Calculated properties

According to PET-OMat-S (machine-learned potential), Pb<sub>3</sub>Si [No. 156] (remark: doubtful: it relaxed to a cell whose proportions differ from the given one's by over 8%) has a formation energy of 0.40 eV per atom. At the GGA-PBEsol level, Co<sub>2</sub>PdNi<sub>2</sub> [No. 166] (+1% (0001) biaxial strain) shows a magnetic moment of 1.02 μB per atom. At the GGA-PBE level, Ti<sub>4</sub>CoNi<sub>3</sub>Si<sub>4</sub> [No. 6] shows a lattice constant a of 6.154 Å, a lattice constant b of 3.661 Å, a lattice constant c of 7.014 Å, a density of 5.663 g/cm³, a mean distance to the nearest neighbour of 2.394 Å and a β of the conventional cell of 90.28 °. At the GGA-PBE level, CdZnSSe [Pmm2] shows a hole mass (harmonic mean over directions) of 0.258 m_e. According to GGA-PBEsol, Hf<sub>5</sub>Te<sub>4</sub> [No. 87] has a theoretical band gap of 0.00 eV. According to DFT-LDA, Cd<sub>3</sub>SeTe<sub>2</sub> [No. 44] (-1.5% (010) biaxial strain) has a theoretical band gap of 0.21 eV. According to SevenNet-l3i5 (machine-learned potential), Ti<sub>2</sub>TaNbAl<sub>12</sub> [No. 47] (remark: without LO-TO splitting) has a highest zone-center phonon of 341 cm⁻¹. According to MACE-MPA-0 (machine-learned potential), Cd<sub>4</sub>SeTe<sub>3</sub> [No. 156] (-1% (0001) biaxial strain) has a lowest optical phonon at the zone centre (negative if imaginary) of 22.43 cm⁻¹. According to GGA-PBEsol, BaPd<sub>2</sub>P<sub>2</sub> [No. 123] has a density of states within about 0.2 eV of the Fermi level of 0.358 states/eV per atom. According to PET-OMat-S+D3(BJ) (machine-learned potential), In<sub>2</sub>Ga<sub>5</sub>AlN<sub>8</sub> [No. 8] (+1.5% (100) biaxial strain) has a volume of 12.6 Å³ per atom. According to HSE, 15R-SiC (+1% equibiaxial strain in (0001), other strain components zero) has a theoretical smallest direct gap of 4.284 eV. Experimentally, unstrained SiC (3C, F-43m) has a smallest direct gap of 6.0 eV (298 K). According to WC, LaTiY<sub>2</sub>O<sub>6</sub> [No. 156] has a density of states at the Fermi level of 0.248 states/eV per atom, a spin polarisation near the Fermi level of 100 % and a largest spin moment on one atom of 0.681 μB. According to optB86b-vdW, InAlS3 [R3c] (-1% biaxial strain in the (0001) plane) has a theoretical band gap of 1.74 eV. At the GGA-PBE level, AgCu<sub>2</sub>Sn [No. 216] shows a lattice constant a of 6.402 Å, a density of 8.952 g/cm³ and a mean distance to the nearest neighbour of 2.772 Å. According to GGA-PBE, IrCoNi2Si8 [P4mm] has a volume of 13.8 Å³ per atom. At the PET-OMat-S+D3(BJ) (machine-learned potential) level, BiSbTe3 [Cm] shows a formation energy of -0.17 eV per atom. At the PET-OMAD-S (machine-learned potential) level, GeSi<sub>9</sub>C<sub>2</sub> [No. 6] shows a bulk modulus of 108 GPa. At the GGA-PBEsol level, HfSnO<sub>4</sub> [No. 65] (uniaxial [100] strain of -1.2%) shows a volume of 12.2 Å³ per atom. According to PET-MAD-S 1.6 (machine-learned potential), Ba<sub>2</sub>ZrTiO<sub>6</sub> [No. 38] (uniaxial [100] strain of -1%) has an energy relative to the unstrained cell of 1.095 meV/atom and a uniaxial stress, positive in tension of -2.452 GPa. According to SCAN, a nanosheet of Sn<sub>4</sub>S<sub>2</sub>SeTe (remark: doubtful: it relaxed to a cell whose proportions differ from the given one's by over 8%) has an electron affinity of 3.32 eV. According to GGA-PBEsol, TiGeSi2N4O2 [P1] (+2% uniaxial strain along [010], other dimensions held) has a hole mass (harmonic mean over directions) of 2.433 m_e, an energy relative to the unstrained cell of 2.736 meV/atom and a uniaxial stress, positive in tension of 3.764 GPa. According to DFT-LDA, Pb2ZrTiO6 [Pmm2] (-2.25% biaxial strain in the (100) plane, other dimensions held) has a hole mass (harmonic mean over directions) of 0.962 m_e. At the r²SCAN level, a nanosheet of WO<sub>2</sub> shows a theoretical band gap of 1.49 eV. According to r²SCAN, Mn<sub>4</sub>PdO<sub>5</sub> [No. 10] has a theoretical gap between filled and empty bands at the mesh's k-points, which can be wider than the band gap (0 if under 0.1 eV) of 0.00 eV.